First-principles data

| Compound | Symmetry | System | Method | Result | experimental value |
|---|---|---|---|---|---|
| chalcopyrite silver aluminum diselenide | #122 | uniaxial strain ∥ [001]: +2% | HLE16 | average high-frequency dielectric constant 4.890; directionally averaged long-wavelength refractive index 2.211 | unstrained AgAlSe2 (chalcopyrite, I-42d): refractive index = 2.47 |
| Ca2BiSbO6 | R3 | - | r2SCAN | average high-frequency dielectric constant 4.464; directionally averaged long-wavelength refractive index 2.113; birefringence Δn (ne − no) -0.010 | - |
| CdSiF6 | #148 | - | HLE16 | average high-frequency dielectric constant 1.857; directionally averaged long-wavelength refractive index 1.363; birefringence Δn (ne − no) 0.007 | - |
| titanite-type CaSi2O5 | #15 | - | PBEsol | average high-frequency dielectric constant 3.324; directionally averaged long-wavelength refractive index 1.823 | - |